Computed values

According to HSE06 on r2SCAN geometries, an O atom (bonded to 2 In, 1 Ga and 1 Zn; 3.13 Å from the defect) at an O vacancy holding two H (charge 0; as two H on metals; the missing O was bonded to 1 In, 1 Ga and 1 Zn; nearest metals Zn at 1.5 Å, Ga at 2.0 Å, In at 2.2 Å, Ga at 2.8 Å and Zn at 3.7 Å) in amorphous multicomponent oxide with In, Ga and Zn cations in a mole ratio of 2:1:1 (remark: such values missed their lab check; a learned potential made the glass) has a C_Q(¹⁷O) of 2.55 MHz.
At the HSE06 on r2SCAN geometries level, an O atom (bonded to 1 In, 1 Ga and 2 Zn; 3.66 Å from the defect) at an O vacancy (charge 0; the missing O was bonded to 1 In and 2 Zn; nearest metals Zn at 1.4 Å, In at 1.7 Å, Zn at 1.8 Å, In at 3.2 Å and Zn at 3.5 Å) in amorphous InGaZnO4 (cooled at 270 K/ps) (remark: such values missed their lab check; a learned potential made the glass; the structure isn't a minimum in HSE06) shows a C_Q(¹⁷O) of -2.98 MHz.
At the r2SCAN with semicore states level, an O atom (bonded to 2 Ga and 2 Zn at 1.87 to 2.25 Å) in amorphous In-Ga-Zn oxide (In:Ga:Zn = 1:1:4) (defect-free, quenched sample 4) (remark: such values missed their lab check; a learned potential made the glass; the sign means little, as η is near 1) shows a C_Q(¹⁷O) of 2.49 MHz.
According to r²SCAN, an O atom (bonded to 1 In and 2 Ga; 3.95 Å from the defect) at interstitial H (charge -1; as H on metal; nearest metals In at 1.8 Å, In at 2.1 Å, Zn at 2.6 Å, Ga at 3.1 Å and In at 3.2 Å) in amorphous multicomponent oxide with In, Ga and Zn cations in a mole ratio of 3:1:2 (remark: such values missed their lab check; a learned potential made the glass; usually not the lowest form at this charge) has a C_Q(¹⁷O) of 4.94 MHz and an EFG tensor asymmetry of 0.77.
According to r2SCAN with semicore states, an O atom (bonded to 2 Ga and 1 Zn at 1.91 to 1.95 Å) in amorphous multicomponent oxide with In, Ga and Zn cations in a mole ratio of 1:1:2 (pristine, quenched model 6) (remark: such values missed their lab check; a learned potential made the glass) has a C_Q(¹⁷O) of 4.56 MHz.
At the LAK on r2SCAN geometries level, an O atom (bonded to 2 In and 2 Ga; 2.80 Å from the defect) at an O vacancy (charge +2; the missing O was bonded to 1 In and 2 Ga; nearest metals In at 2.2 Å, Ga at 2.2 Å, Ga at 2.3 Å, In at 3.4 Å and Zn at 3.4 Å) in amorphous In-Ga-Zn oxide (In:Ga:Zn = 2:3:1) (remark: such values missed their lab check; a learned potential made the glass) shows a C_Q(¹⁷O) of -2.61 MHz.
According to r2SCAN with semicore states, an O atom (bonded to 1 In and 2 Ga at 1.86 to 2.11 Å) in amorphous In-Ga mixed oxide with a molar In-to-Ga ratio of 1:1 (pristine, quenched model 4) (remark: such values missed their lab check; a learned potential made the glass) has a C_Q(¹⁷O) of 5.44 MHz.
According to HSE06 on r2SCAN geometries, an O atom (bonded to 4 In at 2.06 to 2.47 Å) in amorphous multicomponent oxide with In, Ga and Zn cations in a mole ratio of 4:1:1 (pristine, quenched model 1) (remark: such values missed their lab check; a learned potential made the glass) has a C_Q(¹⁷O) of 3.79 MHz.
According to HSE06 on r2SCAN geometries, an O atom (bonded to 1 In and 3 Ga; 2.84 Å from the defect) at an O vacancy (charge 0; the missing O was bonded to 3 Ga; nearest metals Ga at 1.6 Å, Ga at 1.7 Å, Ga at 2.4 Å, Ga at 2.8 Å and Ga at 3.2 Å) in amorphous multicomponent oxide with In, Ga and Zn cations in a mole ratio of 1:4:1 (remark: such values missed their lab check; a learned potential made the glass) has a C_Q(¹⁷O) of -1.16 MHz.
According to r²SCAN, an O atom (bonded to 1 Ga and 3 Zn; 3.08 Å from the defect) at interstitial H (charge -1; as H on metal; nearest metals Zn at 1.6 Å, Zn at 1.8 Å, Zn at 2.8 Å, Zn at 3.2 Å and Ga at 3.3 Å) in amorphous Ga-Zn oxide (Ga:Zn = 1:2) (remark: such values missed their lab check; a learned potential made the glass; usually not the lowest form at this charge; includes a lasting rearrangement of the glass) has a C_Q(¹⁷O) of -3.14 MHz and an EFG tensor asymmetry of 0.52.
At the LAK on r2SCAN geometries level, an O atom (bonded to 4 In; 3.70 Å from the defect) at an O vacancy (charge +2; the missing O was bonded to 3 In and 1 Ga; nearest metals In at 2.0 Å, In at 2.4 Å, In at 2.7 Å, Ga at 2.9 Å and In at 3.2 Å) in amorphous multicomponent oxide with In, Ga and Zn cations in a mole ratio of 4:2:3 (remark: such values missed their lab check; a learned potential made the glass) shows a C_Q(¹⁷O) of -2.00 MHz.
According to r²SCAN, an O atom (bonded to 3 Ga; 3.55 Å from the defect) at interstitial H (charge -1; as a hydroxyl; nearest metals Ga at 2.5 Å, Ga at 2.5 Å, Ga at 2.7 Å, Ga at 3.0 Å and Ga at 3.1 Å) in amorphous In-Ga mixed oxide with a molar In-to-Ga ratio of 1:5 (remark: such values missed their lab check; a learned potential made the glass; metals trap two of the electrons, and in HSE06 such forms are almost never as stable as charge +1; includes a lasting rearrangement of the glass) has a C_Q(¹⁷O) of 6.68 MHz and an EFG tensor asymmetry of 0.10.